Calculated properties

| crystal | case | theory | remark | result |
|---|---|---|---|---|
| bare copper(111) | reaction HfCl4 → HfCl3* + Cl* at a full inhibitor layer of CF3C2H4SH (bound by CF3C2H4SH → C3H4SF3* + ½ H2; 6.1 per nm²), less one molecule per cell,, A = 1.48 nm² per cell | r2SCAN+rVV10 | not checked against measurements; the inhibitors move aside, over an unknown barrier; the reference layer relaxed to a lower form; the top may be a constrained point on the way into the layer | transition-state energy (relative to the separated reactants) 0.96 eV; activation barrier (from the adsorbed state) 1.41 eV; shift of the transition-state energy by the inhibitor (inhibited less uninhibited surface, each at its best site) 2.08 eV |
| bare W(110) | reaction [C4H9S]* + TaCl5 → Cl* + [C4H9S]TaCl4 at a full inhibitor layer of butanethiol (bound by BuSH → C4H9S* + ½ H2; 6.1 per nm²), 1.48 nm² cell | r2SCAN+rVV10 | not checked against measurements; from a constrained structure, not a true saddle | transition-state energy (relative to the separated reactants) 2.74 eV; activation barrier (from the adsorbed state) 3.43 eV |
| methylated amorphous SiO2 as a model for SiOCH, with 2.8 Si–CH3 nm⁻² and 1.4 OH nm⁻² | reaction O-H* + TiI4 → O-TiI3* + HI at a full inhibitor layer of (dimethylamino)trimethylsilane (bound by SiMe3(NMe2) + H* → SiC3H9* + C2H7N; 0.7 per nm²), A = 1.45 nm² per cell | rev-vdW-DF2//r2SCAN+rVV10 | not checked against measurements; one patch of a glass that a learned potential made; the slab may have a lower form | transition-state energy (relative to the separated reactants) 0.56 eV; activation barrier (from the adsorbed state) 1.11 eV; shift of the transition-state energy by the inhibitor (inhibited less uninhibited surface, each at its best site) 0.59 eV; reaction energy (from the separated reactants to the adsorbed products) 0.07 eV; reaction energy (from the separated reactants to the separated products) 0.40 eV |
| amorphous HfO2 surface with an OH density of 6.7 nm⁻² | reaction O-H* + HfCp(OMe)3 → O-Hf(C5H5)(OMe)2* + MeOH (HfCp(OMe)3 = (cyclopentadienyl)trimethoxohafnium) at a full inhibitor layer of aniline (bound by aniline + OH* → C6H6N* + H2O; 4.2 per nm²), less one molecule per cell,, A = 1.19 nm² per cell | r2SCAN+rVV10 | not checked against measurements; one patch of a glass that a learned potential made; the top may be a constrained point on the way into the layer | transition-state energy (relative to the separated reactants) -0.38 eV; shift of the transition-state energy by the inhibitor (inhibited less uninhibited surface, each at its best site) 1.61 eV |
| clean (100)-oriented TiN surface | reaction Ru(cymene)(chd) → Ru(cymene)* + chd* (Ru(cymene)(chd) = (1,3-cyclohexadiene)(p-cymene)ruthenium) at a full inhibitor layer of acetic acid (bound by AcOH → C2H3O2* + ½ H2; 5.6 per nm²), A = 1.78 nm² per cell | rev-vdW-DF2//r2SCAN+rVV10 | not checked against measurements; a surface atom is drawn up, over an unknown barrier; from a constrained structure, not a true saddle; its electronic state is in doubt; the inhibitors move aside, over an unknown barrier | transition-state energy (relative to the separated reactants) 6.41 eV; activation barrier (from the adsorbed state) 6.91 eV |
| bare Ru(0001) | reaction Ru(acac)2(CO)2 → Ru(acac)2(CO)* + CO* (Ru(acac)2(CO)2 = bis(acetylacetonato)dicarbonylruthenium) at a full inhibitor layer of butanethiol (bound by BuSH → C4H9S* + ½ H2; 5.7 per nm²), 1.57 nm² cell | r2SCAN+rVV10 | not checked against measurements; a surface atom is drawn up, over an unknown barrier; from a constrained structure, not a true saddle | transition-state energy (relative to the separated reactants) 5.18 eV; activation barrier (from the adsorbed state) 5.79 eV; shift of the transition-state energy by the inhibitor (inhibited less uninhibited surface, each at its best site) 8.99 eV |
| amorphous Si3N4 bearing 4.3 fluorine atoms and 4.3 NH groups per square nanometer | reaction N-H* + Ru(EtCp)2 → N-Ru(EtCp)* + EtCpH (Ru(EtCp)2 = bis(ethylcyclopentadienyl)ruthenium), A = 1.16 nm² per cell | r2SCAN+rVV10 | this method missed its lab check on barriers; its edge-sharing tetrahedra may be unusually reactive; one patch of a glass that a learned potential made; the slab has a lower form | transition-state energy (relative to the separated reactants) 1.68 eV |
| OH-covered wurtzite CoO(0001) (5.7 bridging OH/nm²) as a model for the native oxide on Co | reaction Ru(tmm)(CO)3 → Ru(tmm)(CO)2* + CO (Ru(tmm)(CO)3 = tricarbonyl(trimethylenemethane)ruthenium) at a full inhibitor layer of butanethiol (bound by BuSH + OH* → C4H9S* + H2O; 5.7 per nm²), less one molecule per cell,, A = 1.40 nm² per cell | r2SCAN+rVV10 | not checked against measurements; a higher saddle may lie on the way | transition-state energy (relative to the separated reactants) 2.67 eV; activation barrier (from the adsorbed state) 3.17 eV; shift of the transition-state energy by the inhibitor (inhibited less uninhibited surface, each at its best site) 1.98 eV |